Calculated properties

TASK gives oxygen vacancy (V_O) close to the interface between amorphous SiO2 and amorphous InGaZnO4 (z = 1.2 Å into a-InGaZnO4 (z = 0 at interface 2), bonding neighbors: 3 In) (remark: one site in one model; a metastable level in HSE06; includes a wider rearrangement of the stack; not converged with the cell's size; a lower structure may be missing; the same calculation in HSE06 missed its lab check) a (+2/+1) charge transition level above the a-InGaZnO4 VBM of 1.02 eV.